Computed values

Q: What does PBEsol give for monoclinic YAgSeS [Cm, #8]?
A: The static ε$_r$ is 14.8.

Q: What does BLYP give for tetragonal BaZrN$_2$ [P4/nmm, #129] (remark: doubtful)?
A: The static ε$_r$ is 37.8.

Task: estimate the PBEsol result for tetragonal KGaGeS$_4$ [I$\bar{4}$, #82].
Answer: static ε$_r$ 8.0

Q: What does PBEsol give for triclinic ordered MgSi$_{0.5}$Ge$_{0.5}$P$_{0.5}$Sb$_{1.5}$ [P1, #1] (remark: doubtful)?
A: The static ε$_r$ is 16.2.

Task: estimate the PBEsol result for tetragonal Cs$_2$PbCl$_2$At$_2$ [I4/mmm, #139].
Answer: static ε$_r$ 11.4

Q: What does PBEsol give for monoclinic ordered Ta$_{0.75}$Nb$_{0.25}$NO [Cm, #8]?
A: The static ε$_r$ is 43.3.

Task: estimate the PBEsol result for triclinic BaSrB$_2$Se$_5$ [P1, #1] (constrained to the BaSrB$_2$S$_5$ lattice).
Answer: static ε$_r$ 9.2

Q: What does PBEsol give for YGa2AlN4 [I-4]?
A: The static ε$_r$ is 11.7.

Q: What does PBEsol give for triclinic CsGaGeBrCl$_5$ [P1, #1]?
A: The static ε$_r$ is 13.6.

Task: estimate the r2SCAN result for trigonal Ba$_3$Zr$_2$PbO$_9$ [P$\bar{3}$m1, #164] (-2.25% equibiaxial strain in (0001), other strain components zero).
Answer: static ε$_r$ 33.2

Task: estimate the r2SCAN result for monoclinic Na$_2$YBiTe$_3$Se [Pm, #6].
Answer: static ε$_r$ 22.4

Task: estimate the r2SCAN result for tetragonal CsRbCaH$_4$ [I4mm, #107] (shear strain of +1.5% between the [100] and [001] directions).
Answer: static ε$_r$ 8.4

Q: What does r2SCAN give for delafossite CuGaO$_2$ (uniaxial strain ε = +1.6% along [0001])?
A: The static ε$_r$ is 10.0.

Q: What does r2SCAN give for cubic RhAsSe [P2$_1$3, #198] (under 5 GPa)?
A: The static ε$_r$ is 21.8.

Q: What does PBEsol give for rhombohedral MgAl$_2$SnO$_6$ [R3, #146] ((0001) in-plane biaxial strain of +1%)?
A: The static ε$_r$ is 11.7.

Task: estimate the r2SCAN result for rhombohedral double perovskite Ba$_2$BiSbO$_6$.
Answer: static ε$_r$ 30.7

Task: estimate the r2SCAN+D3(BJ)-ATM result for tetragonal ordered CdGe$_{0.5}$Si$_{0.5}$N$_2$ [I$\bar{4}$, #82].
Answer: static ε$_r$ 11.1

Task: estimate the r2SCAN+D4 result for orthorhombic ordered AlAs$_{0.25}$Sb$_{0.75}$ [Pmm2, #25] (remark: doubtful).
Answer: static ε$_r$ 11.3

Task: estimate the PBEsol result for Ba6TiO8 [Fm-3m].
Answer: static ε$_r$ 68.4

Q: What does PBEsol give for PbF3 [Fm-3m] (on the lattice of SnF3)?
A: The static ε$_r$ is 10.2.

Task: estimate the PBEsol result for NaLi2BiBr6 [R-3] (+1.5% biaxial strain in the (0001) plane).
Answer: static ε$_r$ 11.0

Q: What does PBEsol give for monoclinic CsInSe$_2$ [C2/c, #15]?
A: The static ε$_r$ is 9.8.

Task: estimate the r2SCAN result for wurtzite BeO [P63mc] (-2% biaxial strain in the (10-10) plane).
Answer: static ε$_r$ 6.7
As measured, unstrained BeO (P63mc) has a static permittivity of 6.7 (ceramic).

Task: estimate the PBEsol result for delafossite YCuO2 [R-3m] (-2% biaxial strain in the (11-20) plane).
Answer: static ε$_r$ 10.8